According to TASK, interstitial Zn near a-SiO₂ on a-InGaZnO₄, model 2 (on the a-SiO₂ side, 0.7 Å from interface 1, bonds to O: 4 at charge +2, 4 at charge 0) (remark: one site in one model; a metastable level in HSE06; includes a wider rearrangement of the stack; the same calculation in HSE06 missed its lab check) has a (+1/0) charge transition level above the VBM of amorphous InGaZnO₄ of 1.36 eV.